Computed values

1. gas-phase dissociative electron attachment e⁻ + GaMe2(hmds) → GaMe(hmds) + CH3⁻, hmds: bis(trimethylsilyl)amido: ωB97M-V//ωB97X-D3(BJ) (remark: not checked against measurements) thermochemical threshold energy at 0 K 3.18 eV